Calculated properties

r2SCAN, from the optical spectrum run on Sc4Ca2O7 (P-1) finished: Drude plasma frequency = 3.13 eV